Simulation summary

A 2D sheet of orthorhombic Se4 Sn1 Zr1 (space group Pmn2₁) (3-layer) was studied in vdW-DF-cx, where its E_vac − E_F equals 5.99 eV.